Computed values

Crystal, Symmetry, Method, Minimum optical phonon frequency ω_min at the Γ point (imaginary modes negative) [1/cm]
silica (SiO2), C2, DFT (r2SCAN), 35.29
BiZnBaF, P4/nmm, DFT (r2SCAN), 24.56